Cd2Hg3Te5 (space group I-4m2) was studied in GGA-PBEsol, where its modulus of rigidity (Hill average) equals 13.86 GPa, its E_Hill equals 37.44 GPa, its stiffness matrix element C11 equals 64.98 GPa, its stiffness matrix element C12 equals 24.70 GPa, its stiffness matrix element C13 equals 36.03 GPa and its stiffness matrix element C33 equals 51.18 GPa.
Within PET-OMat-S (machine-learned potential), Ni2CuIn (space group #59) is found to have a modulus of rigidity (Hill average) of 46.34 GPa, an E_Hill of 125.2 GPa, a ν (Hill average) of 0.350, a longitudinal acoustic velocity (polycrystalline average) of 4.670 km/s, a transverse wave speed c_T in a polycrystalline solid of 2.242 km/s and an elastic Debye temperature θ_D of 316.6 K.